DFT results

We ran r2SCAN meta-GGA on Ti3SiC2 (P63/mmc) and found that its surface energy γ of the lowest-energy face in its most stable termination at the carbon-rich limit is 2.07 J m-2 and its work function of the most stable termination of the lowest-energy surface in the C-rich limit is 4.01 eV.
When the (10-1) surface plane of Mn2Al2As (C2/m) is calculated with r2SCAN meta-GGA, the specific surface energy is 1.05 J m-2.
When LaLu15O16Se8 (Cm) is calculated with r2SCANh, the V/N is 16.5 Å³ per atom.
We ran r2SCAN meta-GGA on the (411) surface plane of HfPt8 (I4/mmm) and found that its specific surface energy is 1.99 J m-2.
When the (01-12) surface plane of In3Te2 (R-3m) is calculated with RPBE, the specific surface energy is 0.13 J m-2.
When a bromine interstitial defect (Br_{i}) in α-strontium metasilicate is calculated with the study of a defect (r2SCAN, against HSE06's band edges), the ΔE_f of the defect at midgap under optimal growth conditions for its formation is 2.01 eV and the energy to form the interstitial from its elemental reservoir at a mid-gap Fermi level is 0.93 eV.
We ran HSE06 hybrid DFT on LiInF4 (Pbcn) and found that its magnetic moment is 0.00 μ_B/atom.
We ran a hydrogen-like model (on r2SCAN's band mass) on Zr on Al's site in Ga3AlN4 (Pm) (remark: a hydrogen-like estimate) and found that its E_C − E_D (HSE06) is 0.04 eV and its depth of the deepest CTL from the closest band edge (HSE06 hybrid functional) is 0.04 eV.
When cuprite (cuprous oxide) is calculated with r2SCAN+rVV10, the mass per unit volume is 6.28 g/cm^3 and the cohesive energy is 4.19 eV/atom. In experiments on it, the density is 6 g/cm³ (cubic) and the cohesive energy is 3.77 eV per atom (heats of formation).
When the (011) surface of K2P3 (Fddd) is calculated with r2SCAN meta-GGA, the IP is 3.11 eV.
When the (0001) surface plane of ilmenite-type manganese metastannate is calculated with r2SCAN+U+rVV10, the IP is 4.99 eV.
When Hf7WO16 (P1) is calculated with r2SCAN meta-GGA, the V/N is 11.0 Å³ per atom.